{"compound": "rhombohedral V4Pt", "space_group": "R-3m, #166", "method": "DFT (PBEsol)", "heat of formation [eV atom⁻¹]": -0.3}